Computed values

Si(100)-(2×1), with one F on each dimer atom, etch step F2(g) → F (on a further Si and a further Si) + F (on its neighbour Si), with the surface's Si-Si parted (the first reaction of F2 near the Ge-Si dimer bond of (*Si)2(*SiF)GeF; Ge in place of the reacting Si atom), 1.18 nm² cell by r2SCAN+rVV10 (remark: this method missed its lab check on barriers; another bond may react more easily) => E(TS) − E(adsorbed state) 0.05 eV, apparent activation barrier relative to the separated reactants -0.17 eV, E_b,rev 5.75 eV, effective activation energy E_a,eff (largest uphill climb from any state to a later one) 0.05 eV
amorphous SiO₂ surface bearing 4.1 OH per square nanometre, etch step (*O)2SiF(OH) + HF(g) + HF(g) → (*O)2SiF2 + HF(g) + H2O(g) (HF replacing OH, with a second HF as the proton's relay), at a site where one Si atom starts bonded to F at 1.59, O at 1.59, O at 1.61, O at 1.63 Å, 1.45 nm² cell by r2SCAN+rVV10 (remark: this method missed its lab check on barriers; one patch of a glass that a learned potential made; one site of one small amorphous model; the reference surface relaxed to a lower form; the surface is metastable, as it has a lower form) => E(TS) − E(adsorbed state) 0.67 eV, apparent activation barrier relative to the separated reactants -0.53 eV, backward barrier from the adsorbed product state 0.80 eV, effective barrier including desorption, defined as the largest rise from any state to a later state 1.06 eV